Calculated properties

We ran r2SCAN on TiAgAuIn (I-4m2) and found that its maximum ρλ over the transport axes is 34.8 ×10⁻¹⁶ Ω m².